Computed values

[r2SCAN] Hg2Ag2BaO4 [No. 125]: EFG tensor eigenvalue Vzz for O = -11.1 ×10²¹ V/m², O quadrupolar asymmetry parameter ηQ = 0.91, magnitude of e²qQ/h at the O site = 6.85 MHz, highest nuclear quadrupole resonance frequency of oxygen = 1.84 MHz
[r2SCAN] AgCaSr2 [No. 63]: EFG tensor eigenvalue Vzz for Sr = 1.13 ×10²¹ V/m², Sr quadrupolar asymmetry parameter ηQ = 0.15, magnitude of e²qQ/h at the Sr site = 8.32 MHz, highest nuclear quadrupole resonance frequency of strontium = 1.38 MHz, EFG tensor eigenvalue Vzz for Ca = 1.34 ×10²¹ V/m², Ca quadrupolar asymmetry parameter ηQ = 0.36
[r2SCAN+rVV10] La6NTe5 [No. 12]: EFG tensor eigenvalue Vzz for N = 1.31 ×10²¹ V/m², N quadrupolar asymmetry parameter ηQ = 0.06, magnitude of e²qQ/h at the N site = 0.648 MHz, highest nuclear quadrupole resonance frequency of nitrogen = 0.496 MHz
[r2SCAN] MgInGa4 [F-43m]: EFG tensor eigenvalue Vzz for Mg = 0.00 ×10²¹ V/m², EFG tensor eigenvalue Vzz for In = 0.00 ×10²¹ V/m², EFG tensor eigenvalue Vzz for Ga = -0.96 ×10²¹ V/m², Ga quadrupolar asymmetry parameter ηQ = 0.00, magnitude of e²qQ/h at the Ga site = 3.97 MHz, highest nuclear quadrupole resonance frequency of gallium = 1.98 MHz
[r2SCAN] YSc2HfRh4 [R-3m]: EFG tensor eigenvalue Vzz for Hf = -2.75 ×10²¹ V/m², Hf quadrupolar asymmetry parameter ηQ = 0.00, magnitude of e²qQ/h at the Hf site = 224 MHz, highest nuclear quadrupole resonance frequency of hafnium = 48.1 MHz
[r2SCAN+rVV10] Bi3Sn2Ba3 [No. 12]: EFG tensor eigenvalue Vzz for Sn = -4.75 ×10²¹ V/m², Sn quadrupolar asymmetry parameter ηQ = 0.30
[r2SCAN] CdCuAgSiSe4 [No. 82]: EFG tensor eigenvalue Vzz for Cd = 7.81 ×10²¹ V/m², Cd quadrupolar asymmetry parameter ηQ = 0.00, EFG tensor eigenvalue Vzz for Si = 0.00 ×10²¹ V/m², EFG tensor eigenvalue Vzz for Se = 23.8 ×10²¹ V/m², Se quadrupolar asymmetry parameter ηQ = 0.40
[r2SCAN+rVV10] CdSb2F8 [No. 12]: EFG tensor eigenvalue Vzz for Cd = 5.07 ×10²¹ V/m², Cd quadrupolar asymmetry parameter ηQ = 0.69, EFG tensor eigenvalue Vzz for Sb = -32.3 ×10²¹ V/m², Sb quadrupolar asymmetry parameter ηQ = 0.18, magnitude of e²qQ/h at the Sb site = 423 MHz, highest nuclear quadrupole resonance frequency of antimony = 126 MHz
[r2SCAN+U] Fe4Cu3YbO12 [No. 204]: EFG tensor eigenvalue Vzz for Cu = -13.0 ×10²¹ V/m², Cu quadrupolar asymmetry parameter ηQ = 0.31, magnitude of e²qQ/h at the Cu site = 69.2 MHz, highest nuclear quadrupole resonance frequency of copper = 35.1 MHz, EFG tensor eigenvalue Vzz for Fe = -0.99 ×10²¹ V/m², Fe quadrupolar asymmetry parameter ηQ = 0.30
[r2SCAN+rVV10] Pb2(AsF6)(HF2)F2 [P-1]: EFG tensor eigenvalue Vzz for Pb = -18.3 ×10²¹ V/m², Pb quadrupolar asymmetry parameter ηQ = 0.65, EFG tensor eigenvalue Vzz for As = 0.81 ×10²¹ V/m², As quadrupolar asymmetry parameter ηQ = 0.78, magnitude of e²qQ/h at the As site = 6.07 MHz, highest nuclear quadrupole resonance frequency of arsenic = 3.33 MHz
[r2SCAN] TcAcPO [No. 129]: EFG tensor eigenvalue Vzz for Ac = -0.23 ×10²¹ V/m², Ac quadrupolar asymmetry parameter ηQ = 0.00, EFG tensor eigenvalue Vzz for Tc = 12.6 ×10²¹ V/m², Tc quadrupolar asymmetry parameter ηQ = 0.00, magnitude of e²qQ/h at the Tc site = 39.2 MHz, highest nuclear quadrupole resonance frequency of technetium = 6.54 MHz
[r2SCAN] In3Pt2TiY2 [No. 38]: EFG tensor eigenvalue Vzz for Y = 6.38 ×10²¹ V/m², Y quadrupolar asymmetry parameter ηQ = 0.85, EFG tensor eigenvalue Vzz for Ti = 3.29 ×10²¹ V/m², Ti quadrupolar asymmetry parameter ηQ = 0.39, magnitude of e²qQ/h at the Ti site = 19.6 MHz, highest nuclear quadrupole resonance frequency of titanium = 4.14 MHz
[r2SCAN+rVV10] C6H16N2O10Te2V2 [P-1]: EFG tensor eigenvalue Vzz for N = -2.86 ×10²¹ V/m², N quadrupolar asymmetry parameter ηQ = 0.71, magnitude of e²qQ/h at the N site = 1.42 MHz, highest nuclear quadrupole resonance frequency of nitrogen = 1.31 MHz, EFG tensor eigenvalue Vzz for V = 2.93 ×10²¹ V/m², V quadrupolar asymmetry parameter ηQ = 1
[r2SCAN+rVV10] H2SO5 [Pbca]: EFG tensor eigenvalue Vzz for S = -6.41 ×10²¹ V/m², S quadrupolar asymmetry parameter ηQ = 0.76, magnitude of e²qQ/h at the S site = 10.8 MHz, highest nuclear quadrupole resonance frequency of sulfur = 5.88 MHz
[r2SCAN+rVV10] Ce2RbSbS8 [No. 8]: EFG tensor eigenvalue Vzz for Sb = -20.3 ×10²¹ V/m², Sb quadrupolar asymmetry parameter ηQ = 0.71, magnitude of e²qQ/h at the Sb site = 266 MHz, highest nuclear quadrupole resonance frequency of antimony = 73.9 MHz
[r2SCAN] Bi2Rh3Te2 [No. 14]: EFG tensor eigenvalue Vzz for Bi = 35.4 ×10²¹ V/m², Bi quadrupolar asymmetry parameter ηQ = 0.87, magnitude of e²qQ/h at the Bi site = 361 MHz, highest nuclear quadrupole resonance frequency of bismuth = 56.4 MHz, EFG tensor eigenvalue Vzz for Te = -8.01 ×10²¹ V/m², Te quadrupolar asymmetry parameter ηQ = 0.91